First-principles data

Calculations on chalcopyrite-type LiPN2 (-1% (001) biaxial strain) with r2SCAN yield a reciprocal of the direction-averaged inverse hole effective mass of 1.314 m_0. With LDA, we obtain for GaAlAsSb (R3m) a formation energy of -0.2 eV atom⁻¹. With PBEsol, we obtain for Ta3Mn3YGe6 (P6mm) a magnetic moment of 0.5 Bohr magnetons per atom. Calculations on HfSiC2 (P63mc) (+0.8% biaxial strain in the (0001) plane) with PBEsol (remark: doubtful) yield a mean electronic dielectric constant ε∞ of 12.70.